MoBr₄ adsorbed on (112)-oriented, Si-terminated tetragonal MoSi₂ after prior adsorption of 6.5 Br atoms/nm² (surface cell area 1.24 nm²) was studied in rev-vdW-DF2 (remark: the surface itself rearranges; the layer has a lower arrangement that the search missed), where its Mo–Br bond length in the adsorbate equals 2.38 Å.